largely disordered Ba3Ni on amorphous HfO2 with 4.5 O/nm² between them
functional: DFT (r2SCAN)
remark: a learned potential made the glass; this method failed its lab check
effective work function: 3.325 eV

LiYF4(112) (scheelite structure)/TiN(001) interface
functional: r2SCAN+rVV10
spacing: 1.96 Å

vertical WSeTe/HfSe2 heterostructure of monolayers
functional: r2SCAN+rVV10 with HSE06 band edges
remark: unreliable, as it has next to no gap; this method failed a lab check: barrier for holes
hole barrier from the lower sheet into the upper: -1.023 eV

VRh3 on diamond(001)
functional: r2SCAN with HSE06 band edges
remark: this method failed its lab check
electron barrier: 4.20 eV
hole barrier: 1.10 eV

P-62m TaN(10-10) on I41/a BaAu2O4(110)
functional: r2SCAN+rVV10
remark: this method failed a lab check: work of separation
work of separation: 5.02 J/m²

P4/mmm TiAl(001) on Fm-3m CrN(100)
functional: r2SCAN+rVV10
shortest distance across: 2.03 Å
interface dipole: 1.06 eV

film of RuB2 on GaAs(001)
functional: DFT (r2SCAN)
interface energy: 1.75 J/m²

rhombohedral GeSb2Te4(0001) on top of orthorhombic Rb2S3(110)
functional: r2SCAN+rVV10
work of separation: 0.22 J/m²
shortest distance across: 3.41 Å
interface dipole: 0.86 eV

SrMoO4(001) (scheelite structure)/Ni(111) interface
functional: r2SCAN+rVV10
remark: this method failed a lab check: a work of adhesion's change between two substrates
work of separation: 0.80 J/m²
work of adhesion (at most twice the metal's surface energy): 0.80 J/m²
contact angle: 132 degrees

cubic Rb2PtCl6(110) on a cubic AlP(110) substrate
functional: r2SCAN+rVV10 with HSE06 band edges
valence offset (film less substrate): -0.96 eV
conduction offset (film less substrate): -0.21 eV

crystalline W3VC4 on amorphous HfO2 with 2 O/nm² between them
functional: DFT (r2SCAN)
remark: a learned potential made the glass
work function of the parted electrode: 5.223 eV
unrelaxed work of separation: 2.586 J/m²

cubic HoTe(100) on top of tetragonal Sr3Ti2O7(001)
functional: r2SCAN+rVV10
remark: this method failed a lab check: work of separation
work of separation: 0.81 J/m²

hexagonal Sr(0001) on top of cubic LaAlO3(110)
functional: r2SCAN+rVV10
remark: this method failed a lab check: work of separation
work of separation: 1.14 J/m²

Fd-3m PrMg2(100) on Cmcm BaCu4S3(021)
functional: r2SCAN+rVV10
remark: this method failed a lab check: work of separation
work of separation: 2.18 J/m²

film of TiCr2 on InGaP2(001)
functional: DFT (r2SCAN)
interface energy: -0.20 J/m²

Ba3Be on amorphous Al2O3
functional: DFT (r2SCAN)
remark: a learned potential made the glass; this method failed a lab check: effective work function on HfO₂
effective work function: 3.279 eV

orthorhombic Cu3Sn(100) on top of fcc Pd(111)
functional: r2SCAN+rVV10
work of separation: 3.84 J/m²
shortest distance across: 2.61 Å
contact potential: -0.58 eV

film of monoclinic MoO2(100) on cubic Mg2Ge(110)
functional: r2SCAN+rVV10 with HSE06 band edges
remark: this method failed a lab check: a barrier's change between two metals on one substrate
electron barrier: 0.39 eV
hole barrier: 0.03 eV

film of rhombohedral Pt3Te4(0001) on tetragonal Ba3SiO5(112)
functional: r2SCAN+rVV10 with HSE06 band edges
remark: this method failed a lab check: a barrier's change between two metals on one substrate
electron barrier: 4.37 eV
hole barrier: 0.57 eV

rhombohedral Sr3P2O8(0001) on a rhombohedral In6WO12(0001) substrate
functional: r2SCAN+rVV10 with HSE06 band edges
valence offset (film less substrate): 0.32 eV
conduction offset (film less substrate): 4.14 eV

tetragonal PdSe(001) on a tetragonal BaMoO4(001) substrate
functional: r2SCAN+rVV10 with HSE06 band edges
valence offset (film less substrate): 3.21 eV
conduction offset (film less substrate): -1.41 eV

Al0.1875In0.8125As–Al0.3125In0.6875As heterointerface, strained to InP (001)
functional: HSE06 + SOC
electron barrier from the first layer into the second: 0.172 eV
hole barrier from the first layer into the second: 0.080 eV
theoretical first layer's gap: 0.751 eV
theoretical second layer's gap: 1.003 eV

Sc3Si5 on Si(110), with segregated P
functional: r2SCAN with HSE06 band edges
remark: this method failed its lab check
electron barrier: 0.52 eV
hole barrier: 0.60 eV

film of Ti2Pd on ZnO(000-1)
functional: r2SCAN with HSE06 band edges
remark: this method failed its lab check
electron barrier: -0.48 eV
hole barrier: 2.98 eV